First-principles data

r2SCAN meta-GGA gives orthorhombic CsAlSiO4 (Pnma, No. 62) a magnetic moment per atom of 0.00 μB per atom. r2SCAN+rVV10 gives tetragonal LaRuGe (P4/nmm, No. 129) a density ρ of 7.93 g cm⁻³, a ΔE vs. competing phases of -19 meV per atom, a cohesive energy (E_coh) of 5.74 eV atom⁻¹ and a density of states at the Fermi energy of 0.79 per eV per atom. r2SCAN+rVV10 gives orthorhombic SrBiO2Cl (Cmcm, No. 63) an electron effective mass for density of states calculations of 1.27 mₑ, a m*_DOS,h of 6.91 mₑ, a minimum interband spacing to the next-higher band over near-edge electron states of 0.55 eV, an effective electron mass m_n* in the direction of lowest mass of 0.45 mₑ, an effective electron mass m_n* in the direction of largest mass of 3.51 mₑ and an energy of the lowest opposite-spin conduction state above the conduction band minimum of 0.00 eV. HSE06 hybrid DFT gives Pr2GeP (Cmcm) a ΔH_f of -1.35 eV atom⁻¹. r2SCAN+D4 predicts that triclinic ordered SiSe0.25S0.75 (P-1, No. 2) has a magnetic moment per atom of 0.00 μB per atom. r2SCAN meta-GGA predicts that ScAuIn (P-62m) has a density ρ of 9.68 g cm⁻³, a ΔE vs. competing phases of 5 meV per atom, a cohesive energy (E_coh) of 4.03 eV atom⁻¹ and a density of states at the Fermi energy of 0.22 per eV per atom. RPBE gives a (111) slab of cubic TaPd12Sn3 (Im-3m, No. 229) a ΔE_H (RPBE) of -0.46 eV. r2SCAN+rVV10 gives Sc2HfS4 (C2/m) a modulus of rigidity (G) of 58 GPa and an elastic modulus (E) of 141 GPa. Boltzmann equation in the hybrid HSE06+D3, with Pb's mass set to 87.6 gives monoclinic SrPbO2 (P21/m, No. 11) (temperature: 300, mass of: Pb, mass: 87.6) an orientationally averaged κ_ph at T = 300 K from the BTE with HSE06 force constants and an artificial mass for one element of 5.21 W/mK, a largest principal value of the HSE06 BTE lattice thermal conductivity tensor at 300 K after mass substitution on one element of 8.71 W/mK, a smallest principal value of the HSE06 BTE lattice thermal conductivity tensor at 300 K with the mass of one element artificially altered of 1.66 W/mK, a lattice thermal conductivity anisotropy ratio κ_max/κ_min at 300 K (BTE, HSE06, one element's mass changed) of 5.25, a directionally averaged lattice thermal conductivity of the isotopically pure crystal at 300 K from the Boltzmann transport equation using HSE06, with an altered atomic mass for one element of 5.22 W/mK and an average phonon linewidth-to-frequency ratio at 300 K from the HSE06 Boltzmann transport equation with the mass of one element altered of 2.78 %. r2SCAN meta-GGA predicts that rhombohedral YGaO3 (R-3, No. 148) has a modulus of rigidity (G) of 59 GPa and an elastic modulus (E) of 158 GPa. r2SCAN meta-GGA predicts that a (010) slab of orthorhombic CaPt (Cmcm, No. 63) has a surface energy γ of 0.69 J/m2. r2SCAN meta-GGA gives rhombohedral Y5C (R-3m, No. 166) a surface energy γ of the lowest-energy face in its most stable termination of 0.81 J/m2 and a work function ϕ of the energetically favoured termination of the easiest-to-form crystal face of 3.55 eV. r2SCAN meta-GGA gives a (010) slab of orthorhombic ordered Cd0.25Zn0.75O (Pmn21, No. 31) a surface energy γ of 0.99 J/m2. r2SCAN meta-GGA gives ErTi4N6 (Cmcm) a mean atomic volume of 10.4 Å3/atom. r2SCAN meta-GGA gives monoclinic Tm2MgTiO6 (P21/c, No. 14) a density ρ of 7.68 g cm⁻³ and a ΔE vs. competing phases of -2 meV per atom. a search for surface states (r2SCAN) gives corundum-type Mg4Ta2O9 (face: (0 0 1), atoms: as cut) a calculated energy range of the band gap covered by surface states of 3.30 eV, a calculated energy by which filled surface states extend into the bandgap of 0.06 eV and a calculated extent of unoccupied surface states into the band gap of 3.23 eV.